amorphous MgSiO3, one H2O molecule / r²SCAN+rVV10 (remark: not checked against measurements; a learned potential made the glass; for the intact gas, which may also react with the glass) / insertion energy at the most favorable site (from the gas phase, negative when bound, median across 5 cells) -1.45 eV / zero-point-corrected solution energy at the lowest-energy site (gas-phase reference, negative when bound, median over 5 cells) -1.32 eV
La2Si2O7 with an amorphous structure, one Ar atom / rev-vdW-DF2 on r²SCAN+rVV10 geometries (remark: not checked against measurements; a learned potential made the glass) / insertion energy at the most favorable site (from the gas phase, negative when bound, median across 5 cells) 0.45 eV